Computed values

With DFT-r2SCAN, we obtain for O4 Rb1 Rh1 Sn1 (100) (P2₁/m) a surface energy of 1.1 J/m2.
Calculations on Bi1 Pb1 Pt2 (P6̄m2) with r2SCAN+rVV10 yield a formation energy of -0.3 eV/atom.
Calculations on Pt5Ag2In (P4/mmm) with DFT-r2SCAN yield a density of 16.72 g/cm³, an energy above competing phases of 75 meV/atom, a cohesive energy of 4.73 eV/atom and a states at Fermi level of 0.80 per eV per atom.
With DFT-r2SCAN, we obtain for As1 Gd1 O3 (001) (Pnma) an ionization energy of 5.7 eV.